Formula & Case & Functional & Remark & Isotropic ¹⁷O hyperfine coupling [MHz] & Principal ¹⁷O hyperfine value (smallest in size) [MHz] & Principal ¹⁷O hyperfine value (middle in size) [MHz] & Principal ¹⁷O hyperfine value (largest in size) [MHz] \\
\hline
amorphous InGaZnO4 (cooled at 3 K/ps) & O atom (neighbours Ga at 1.79 Å (which has 3 O), Ga at 1.88 Å (5 O), In at 2.26 Å (6 O); 3.21 Å from the defect) at an O vacancy (charge +1; the missing O was bonded to 2 Ga and 2 Zn; nearest metals Ga at 1.8 Å, Zn at 2.0 Å, Zn at 2.3 Å, Ga at 2.4 Å and Ga at 3.6 Å) & HSE06 on r2SCAN geometries & not checked against measurements; a learned potential made the glass; this form is never the stable one in HSE06 & -49.5 & -39.4 & -40.0 & -69.0 \\